DFT results

With PBEsol, we obtain for the (100) face of ordered InCl₀.₆I₀.₄ (C2/m, No. 12) (6.3-Å-thick slab) an electron affinity of 3.1 eV.

Calculations on a neutral Au antisite on the Al site in Mg-Sc-Au-Al compound Mg₂ScAu₄Al (R3̄m, No. 166) (vs. pure elements, 32 atoms/cell) with PBEsol yield a formation energy of 0.5 eV.

Calculations on Ca-site Cd in calcium rhodium germanide CaRhGe₃ (I4mm, No. 107) (substituted fraction x = 1/5) with PBEsol yield a density of states within about 0.4 eV of the Fermi level of 0.371 states/eV per atom.

Calculations on AsSBr (P2₁/m, No. 11) with rVV10 yield a lowest optical phonon at the zone centre (negative if imaginary) of 30.50 cm⁻¹.

Calculations on the Co-Ag-Cu compound Co₃Ag₂Cu₂ (I4mm, No. 107) with HSE06 yield a magnetic moment of 0.9 μB/atom.

Calculations on the (101̄0) face of Sc-Ag-Zn-Al compound Sc₄AgZn₂Al (R3̄m, No. 166) (5.5-Å-thick slab) with r2SCAN yield a surface energy of 1.5 J/m2.

Calculations on the Au-Sn compound AuSn (P4/mmm, No. 123) with WC yield a density of states within about 0.2 eV of the Fermi level of 0.440 states/eV per atom and a mean Fermi velocity of 11.77 10⁵ m/s.

With LDA+U, we obtain for O-site S (site 3 of 3) in calcium nickel tungsten oxide Ca₂NiWO₆ (P2₁/c, No. 14) (substituted fraction x = 1/24) a net spin moment of the cell of 8.001 μB and a largest spin moment on one atom of 1.737 μB.

With TASK, we obtain for a (001) surface slab of lithium indium fluoride LiInF₃ (film thickness ~13 Å, plane indexed on the ordered lattice, Tl replacing the outermost In atoms) a density of states within about 0.2 eV of the Fermi level of 0.232 states/eV per atom.

With HSE06, we obtain for the (110) face of Mn-Fe-Ga compound Mn₂FeGa (Fm3̄m, No. 225) (8.2-Å-thick slab) a calculated band gap of 0.0 eV.

With PET-OMAD-S (machine-learned potential), we obtain for the La-Au-Ag compound La₄Au₂Ag₃ (P3̄m1, No. 164) a bulk modulus of 65 GPa.

With PBEsol, we obtain for Ti-site Lu in L12 TiIr₃ (substituted fraction x = 1/8) a density of states within about 0.4 eV of the Fermi level of 0.773 states/eV per atom.